First-principles data

HSE06 gives an O_i-Hf_Al pair in alpha-Al2O3 (charge 0, spin 1/2, about C1 symmetry, nucleus: O with 3 Al at 1.84 to 1.98 Å and 1 O at 1.88 Å, with the most spin) (remark: this charge is never the stable one) a ¹⁷O A_iso of -61.5 MHz, an anisotropic part b of the ¹⁷O hyperfine interaction (A∥ = a_iso + 2b) of -92.3 MHz, an e²qQ/h for ¹⁷O of -6.53 MHz, an EFG asymmetry (Vxx − Vyy)/Vzz of 0.59, a net spin within the atom's Voronoi cell of 0.527 electrons and a PAW-sphere s spin population of the atom of 0.011 electrons.
HSE06 predicts that Lu on Hf's site next to a vacancy of O in monoclinic HfO2 (P21/c) (charge 0, spin 1/2, on the O site with 3 Hf at a mean 2.08 Å, about C1 symmetry, nucleus: O with 3 Hf at 2.10 to 2.26 Å and 1 Lu at 2.27 Å, 4.48 Å from the atom with the most spin) has a ¹⁷O A_iso of -10.4 MHz, an anisotropic part b of the ¹⁷O hyperfine interaction (A∥ = a_iso + 2b) of -3.73 MHz, an e²qQ/h for ¹⁷O of 1.52 MHz, an EFG asymmetry (Vxx − Vyy)/Vzz of 0.22, a net spin within the atom's Voronoi cell of 0.050 electrons and a PAW-sphere s spin population of the atom of 0.001 electrons.